Computed values

formula  case  method  remark  molecular E_ads, negative for exothermic adsorption [eV]
a-Si₃N₄ with 4.3 NH₂/nm² and 4.3 NH/nm²  Mo(CO)6 adsorbed on a full inhibitor layer of 2,2,6,6-tetramethyl-3,5-heptanedione (enol) (bound by Hthd + NH2* → C11H19O2* + NH3; 1.7 per nm²), less one molecule per cell,, 1.16 nm² surface unit cell  HSE06-D3(BJ)//r2SCAN+rVV10  not checked against measurements; one patch of a glass that a learned potential made; the reference layer relaxed to a lower form; the slab has a lower form  -0.75
NH₂/OH/NH-terminated amorphous Si₂N₂O (1.7, 3.4 and 3.4 groups/nm², respectively)  butanethiol adsorbed, 1.18 nm² surface unit cell  optB88-vdW//r2SCAN+rVV10  not checked against measurements; one patch of a glass that a learned potential made; the slab has a lower form  -0.85
bare Ru(0001)  (cyclopentadienyl)tris(dimethylamido)hafnium adsorbed on a full inhibitor layer of pivalic acid (bound by tBuCOOH → C5H9O2* + ½ H2; 3.8 per nm²), less one molecule per cell,, 1.57 nm² cell  rev-vdW-DF2//r2SCAN+rVV10  not checked against measurements  -0.62
bare TiN(100) surface  GaCl3 adsorbed, 1.16 nm² surface unit cell  rev-vdW-DF2//r2SCAN+rVV10  not checked against measurements; the adsorbed molecule has a nearly broken bond  -3.25
methylated amorphous SiO2 (a model of SiOCH), with 2.8 Si-CH3 and 1.4 OH per nm²  methoxo(methyl)bis(methylcyclopentadienyl)hafnium adsorbed, 1.45 nm² cell  ωB97M-V//r2SCAN+rVV10  not checked against measurements; one patch of a glass that a learned potential made; the slab may have a lower form  -1.16
bare Mo(110)  Mo(CO)6 adsorbed on a full inhibitor layer of hexanethiol (bound by HexSH → C6H13* + S* + ½ H2; 2.6 per nm²), 1.54 nm² cell  rev-vdW-DF2//r2SCAN+rVV10  not checked against measurements  -0.49
amorphous TiO₂ film surface with an areal OH density of 4.1/nm²  tetrakis(dimethylamido)titanium adsorbed on a full inhibitor layer of bis(dimethylamino)dimethylsilane (bound by SiMe2(NMe2)2 + H* → SiC4H12N* + C2H7N; 2.0 per nm²), 1.46 nm² surface unit cell  HSE06-D3(BJ)//r2SCAN+rVV10  not checked against measurements; one patch of a glass that a learned potential made  -0.99
bare (110) face of tungsten  MoOCl4 adsorbed on a full inhibitor layer of (dimethylamino)trimethylsilane (bound by SiMe3(NMe2) → SiC5H14N* + ½ H2; 2.0 per nm²), 1.48 nm² surface unit cell  rev-vdW-DF2//r2SCAN+rVV10  not checked against measurements; the inhibitors move aside, over an unknown barrier  -4.04
amorphous Al₂O₃ film surface with an areal OH density of 7.2/nm²  Mo(CO)6 adsorbed on a full inhibitor layer of (dimethylamino)trimethylsilane (bound by SiMe3(NMe2) + H* → SiC3H9* + C2H7N; 2.7 per nm²), less one molecule per cell,, 1.11 nm² surface unit cell  r2SCAN+rVV10  not checked against measurements; one patch of a glass that a learned potential made; the slab has a lower form  -0.69
bare amorphous HfO₂ surface  aniline adsorbed, 1.19 nm² surface unit cell  ωB97M-V//r2SCAN+rVV10  not checked against measurements; one patch of a glass that a learned potential made  -2.27
bare (111) face of copper  HCOOH adsorbed, 0.88 nm² surface unit cell  rev-vdW-DF2//r2SCAN+rVV10  this method missed its lab check on desorption  -0.40
hydroxylated monoclinic ZrO₂(1̄11) with 4.5 bridging OH nm⁻²  tetrakis(dimethylamido)hafnium adsorbed on a full inhibitor layer of bis(dimethylamino)dimethylsilane (bound by SiMe2(NMe2)2 + H* → SiC4H12N* + C2H7N; 2.3 per nm²), 1.33 nm² surface unit cell  r2SCAN+rVV10  not checked against measurements; the reference layer relaxed to a lower form  -0.57